formula, system, method, remark, result
amorphous In-Ga oxide (In:Ga = 1:5), "O atom (bonded to 3 Ga; 2.77 Å from the defect) at an O vacancy (charge +2; the missing O was bonded to 3 Ga; nearest metals Ga at 2.0 Å, Ga at 2.1 Å, Ga at 2.5 Å, In at 3.0 Å and Ga at 3.3 Å)", LAK on r²SCAN geometries, such values missed their lab check; a learned potential made the glass, electric quadrupole coupling constant C_Q of the O-17 nucleus 5.61 MHz
one C solute atom at a substitutional site 2.0 Å under the FM Ni(111) surface, C moves off-site on relaxation, RPBE on rescaled rev-vdW-DF2 geometries, the same calculation in rev-vdW-DF2 missed its lab check on pure metals, "formation energy of substitutional C from gaseous CH4, yielding 2 H2(g) and ferromagnetic bulk Ni 3.05 eV; seg. energy (ref. like site at depth 4.0 Å, negative favors this site) -0.36 eV"